Simulation summary

| crystal | space group | theory | remark | result | expt. |
|---|---|---|---|---|---|
| orthorhombic TiCuZnSn | Pmmm | DFT-r2SCAN | - | volume 15.9 Å³/atom | - |
| SrRhNiGa2 | I-4m2 | TM | - | density of states within about 0.2 eV of the Fermi level 0.408 states/eV per atom | - |
| tetragonal AgGaS2 | - | TPSSh | - | calculated smallest direct gap 1.949 eV | band gap = 2.55 eV (chalcopyrite) |
| wurtzite MnTe | P63mc | DFT-HSE06 | not the ground state | largest spin moment on one atom 4.716 μB | MnTe (NiAs type, P63/mmc): ordered moment = 5 μB (for Mn) |
| monoclinic InAl4As2Sb3 | Cm | optB88-vdW | - | hole mass (harmonic mean over directions) 0.170 m_e | - |
| monoclinic Be3MgCd2Se6 | C2 | TM | - | hole mass (harmonic mean over directions) 0.384 m_e; energy of mixing from BeMgSe2 and BeCdSe2 in the P-4m2 structure -0.921 meV/atom | - |
| orthorhombic AuAlSe2 | Pccm | PET-OMat-S+D3(BJ) (machine-learned potential) | - | energy of formation -0.50 eV/atom | - |
| tetragonal CsRbMg2Bi2 | P4mm | MACE-MPA-0 (machine-learned potential) | - | volume 38.4 Å³/atom | - |